| crystal | system | functional | remark | core-level Al 2p3/2 binding-energy shift (relative to the substrate's own line) [eV] |
|---|---|---|---|---|
| clean a-Al$_2$O$_3$ slab | Al atom (in C2H6Al; bonded to 2 C, and to 2 O of the surface) of reacted AlMe3 (split into C2H6Al (on Al and O) and CH3 (on Al)), adsorbed at a surface density of 0.90 × 10¹⁴ per cm² | HSE06 ΔSCF on r²SCAN+rVV10 geometries | its lab check passed, but had no case like this; one small patch, and a learned potential made the glass; other products may be lower | 0.03 |